Computed values

We ran HSE on an argon interstitial defect (Ar_i) in cubic BAs and found that its dNN(Ar–B) at q = +1 is 1.87 Å and its dNN(Ar–B) at q = 0 is 1.83 Å.